First-principles data

SnHgCuAgTe4 (I-4) was studied in SevenNet-0 (machine-learned potential) (remark: without LO-TO splitting), where its highest-frequency Γ mode without LO–TO splitting equals 157 cm-1. Zn2MgO3 (I-4m2) (+2% biaxial strain parallel to (110), zero out-of-plane strain) was studied in PBEsol (remark: without LO-TO splitting), where its highest-frequency Γ mode without LO–TO splitting equals 553 cm-1.